First-principles data

The point defect N_i^0 in triclinic Ag7Al [P-1, #2] (24-atom cell, Ag-rich growth conditions) was studied in PET-OMAD-S (machine-learned potential), where its defect formation energy equals 1.8 eV.
The point defect V_As^0 (site 1 of 3) in monoclinic InGa7P5As3 [Cm, #8] (pure-element reservoirs, 32-atom supercell) was studied in r2SCAN, where its defect formation energy equals 3.5 eV.
The point defect N_i^0 in monoclinic In6Al2N5P3 [Cm, #8] (pure-element reservoirs, 32-atom supercell) was studied in r2SCAN+SOC (remark: doubtful: it includes the strain energy of another functional's geometry), where its defect formation energy equals 2.5 eV.
Within PET-MAD-S 1.6 (machine-learned potential), the point defect Sn_i^0 in monoclinic BaSn2O3 [C2, #5] (pure-element reservoirs, 36-atom supercell) is found to have a defect formation energy of 2.3 eV.
A neutral Ir vacancy in Y2IrNi3 [R-3m] (24-atom cell, from the pure elements) was studied in SevenNet-0 (machine-learned potential), where its defect formation energy equals 2.2 eV.
Within LDA, the point defect Sn_i^0 in hexagonal MgZr6Sn [P-6m2, #187] (pure-element reservoirs, 24-atom supercell) (remark: doubtful: it includes the strain energy of another functional's geometry) is found to have a defect formation energy of 1.6 eV.
Within MACE-MPA-0 (machine-learned potential), the point defect V_Pd^0 in orthorhombic PdNi3B2 [Fmm2, #42] (pure-element reservoirs, 36-atom supercell) is found to have a defect formation energy of 1.0 eV.
The point defect H_i^0 in hexagonal SrRh4Ga6 [P-6m2, #187] (pure-element reservoirs, 33-atom supercell) was studied in r2SCAN, where its defect formation energy equals -0.1 eV.